Calculations on an O atom (bonded to 2 In and 2 Zn; 2.73 Å from the defect) at an O vacancy holding two H (charge +2; as one H on metal and a hydroxyl; the missing O was bonded to 1 In and 3 Zn; nearest metals Zn at 1.9 Å, In at 1.9 Å, Zn at 2.0 Å, Zn at 3.1 Å and Zn at 3.2 Å) in underdense amorphous InGaZnO<sub>4</sub> of density 4.75 g/cm³ with r²SCAN (remark: such values missed their lab check; a learned potential made the glass) yield a ¹⁷O quadrupolar coupling constant C_Q of 2.34 MHz and a η<sub>Q</sub> of 0.82.